{"compound": "amorphous SiO2 with 4.1 OH per nm²", "system": "O atom (bonded to O and Si of the surface) of adsorbed atomic O, coverage 0.69 per nm²", "method": "r2SCAN ΔSCF on r2SCAN+rVV10 geometries", "remark": "its lab check passed, but had no case like this; one small patch, and a learned potential made the glass; the surface is metastable, as it has a lower form; a bond of the surface opens; less sure, as electrons probably drifted into a level that the hole pulls down", "O 1s binding energy (referenced to the vacuum level of the adsorbate-free surface, calibrated to one measured line) [eV]": 539.34, "O 1s chemical shift referenced to the substrate's own O 1s line [eV]": 1.14, "O 1s XPS shift due to final-state effects, measured from the substrate's own peak [eV]": -0.50}